DFT results

## KPd4B4 [I4/m]
DFT-PBE results
calculated density: 6.75 g/cm3
formation energy with respect to competing phases: 163 meV/atom
atomization energy per atom: 4.55 eV atom⁻¹
total DOS at the Fermi energy: 0.36 per eV per atom

## GdCu2I4Br [I4/m, tetragonal]
r2SCAN+rVV10 results
calculated density: 5.58 g/cm3
formation energy with respect to competing phases: 60 meV/atom
atomization energy per atom: 3.40 eV atom⁻¹

## TlGa4AsP4 [P1, triclinic]
r2SCAN+rVV10 results
calculated density: 5.21 g/cm3
formation energy with respect to competing phases: 60 meV/atom
atomization energy per atom: 3.53 eV atom⁻¹

## TmCrO4 [I41/amd]
r2SCAN+U results
calculated density: 6.24 g/cm3
formation energy with respect to competing phases: -9 meV/atom

## Na2PaF7 [C2/c, monoclinic]
r2SCAN+rVV10 results
calculated density: 5.23 g/cm3
formation energy with respect to competing phases: -6 meV/atom
atomization energy per atom: 5.24 eV atom⁻¹

## AuGaP2S6 [R3, rhombohedral]
DFT-r2SCAN results
calculated density: 3.96 g/cm3
formation energy with respect to competing phases: 54 meV/atom
atomization energy per atom: 3.41 eV atom⁻¹

## ThHf2O6 [P321]
r2SCAN+rVV10 results
calculated density: 10.58 g/cm3
atomization energy per atom: 7.88 eV atom⁻¹

## Ta4Ge2B3 [P6_3/mcm, hexagonal]
DFT-r2SCAN results
calculated density: 12.40 g/cm3
formation energy with respect to competing phases: 764 meV/atom
atomization energy per atom: 6.37 eV atom⁻¹
total DOS at the Fermi energy: 0.30 per eV per atom

## anti-PbCl2-type Rb2S
r2SCAN+rVV10 results
calculated density: 3.30 g/cm3
formation energy with respect to competing phases: -424 meV/atom
atomization energy per atom: 2.81 eV atom⁻¹
measured: Rb2S (Fm-3m): density = 2912 kg/m³ (298 K), cohesive energy = 2.75 eV per atom (heats of formation)

## beta-TiCu4
DFT-r2SCAN results
calculated density: 8.13 g/cm3
formation energy with respect to competing phases: -12 meV/atom
atomization energy per atom: 4.14 eV atom⁻¹
total DOS at the Fermi energy: 0.46 per eV per atom

## NiSi3P4 [P-43m, cubic]
DFT-r2SCAN results
calculated density: 3.20 g/cm3
formation energy with respect to competing phases: 17 meV/atom
atomization energy per atom: 4.31 eV atom⁻¹

## SrFeSi [P4/nmm, tetragonal]
DFT-r2SCAN results
calculated density: 4.35 g/cm3
formation energy with respect to competing phases: 111 meV/atom
atomization energy per atom: 3.97 eV atom⁻¹
total DOS at the Fermi energy: 0.12 per eV per atom